crystal, system, method, remark, initial-state indium 1s core-electron binding energy minus its mean value in the film without defects [eV], initial-state In 1s core-level binding energy shift relative to the same atom in the defect-free structure [eV]
amorphous InGaZnO4 of low density (5.53 g/cm³), "In atom (bonded to 5 O; to 6 O without the defect; 2.73 Å from the defect) at an O vacancy holding one H (charge +1; as H on metal; the missing O was bonded to 2 In and 1 Ga; nearest metals Ga at 2.0 Å, In at 2.1 Å, In at 2.7 Å, Ga at 3.0 Å and Zn at 3.3 Å)", r2SCAN, "not checked against measurements; a learned potential made the glass; without the cell's charged background, about 0.2 eV higher per unit of positive charge; with the core hole its sign may differ", 0.23, 0.33